Simulation summary

According to r2SCAN meta-GGA, an Al4Ge2Mn3(201) slab (C2) has a surface formation energy of 1.13 J m-2. At the r2SCAN meta-GGA level, a SSeSn2(001) slab (Pmn21) shows a surface formation energy of 0.20 J m-2. At the r2SCAN meta-GGA level, a GaGeLaO5(011) slab (Pbam) shows a surface formation energy of 1.22 J m-2. According to DFT (PBEsol), an O6PbTa2(010) slab (Pnma) has a surface formation energy of 0.75 J m-2. At the DFT (PBEsol) level, an OsPtSb2Zr2(100) slab (P-4m2) (remark: may be polar) shows a surface formation energy of 1.77 J m-2. According to r2SCAN+rVV10, the (411) surface of Ge4Re3Te3 (Im-3m) has a surface formation energy of 1.35 J m-2. At the r2SCAN+rVV10 level, the (10-10) surface of CuTe2 (P-3m1) shows a surface formation energy of 0.37 J m-2. According to r2SCAN meta-GGA, an AgAuGe2Te6Tl2(110) slab (C2/c) has a surface formation energy of 0.15 J m-2. According to r2SCAN meta-GGA, a Hf5N2Zr2(401) slab (C2/m) has a surface formation energy of 1.63 J m-2. At the DFT (PBEsol) level, the (01-11) surface of Ir2Ga2Si (P-3m1) shows a surface formation energy of 1.27 J m-2. At the r2SCAN meta-GGA level, a Ge7Ir2Si2V2(010) slab (Imm2) shows a surface formation energy of 1.40 J m-2. According to r2SCAN+rVV10, the (11-23) surface of Mo3S3Br (R-3) has a surface formation energy of 0.66 J m-2. At the r2SCAN meta-GGA level, a Ba4Mo6O19(211) slab (I23) (remark: may be polar) shows a surface formation energy of 0.73 J m-2. At the r2SCAN+U level, a GaNi2O6Rb(001) slab (C2/m) (nonmagnetic calculation) shows a surface formation energy of 0.38 J m-2. At the r2SCAN meta-GGA level, a N5Zr6(20-1) slab (C2/m) shows a surface formation energy of 1.63 J m-2. According to r2SCAN meta-GGA, the (120) surface of CuBe2BS4 (Pmn21) has a surface formation energy of 0.57 J m-2. According to r2SCAN meta-GGA, an Au2CsZn2(105) slab (I4/mmm) (remark: perhaps lowered by a distortion) has a surface formation energy of 0.30 J m-2. At the r2SCAN meta-GGA level, a beta-Al2Ca3N4(001) slab shows a surface formation energy of 1.40 J m-2. According to r2SCAN meta-GGA, an AgCd3(110) slab (Fm-3m) has a surface formation energy of 0.55 J m-2. According to r2SCAN+rVV10, the (201) surface of BiInSe2 (P4/mmm) has a surface formation energy of 0.34 J m-2. At the r2SCAN meta-GGA level, a Li2OSr(112) slab (P4/nmm) shows a surface formation energy of 0.56 J m-2. At the r2SCAN meta-GGA level, a Cl4Cu7S3(0001) slab (P3m1) shows a surface formation energy of 0.03 J m-2. According to r2SCAN meta-GGA, the (110) surface of Pd6HfO8 (Fm-3m) has a surface formation energy of 1.23 J m-2. At the r2SCAN meta-GGA level, the (010) surface of Ca3Lu2Ta2Mo3O20 (P2/c) shows a surface formation energy of 0.54 J m-2.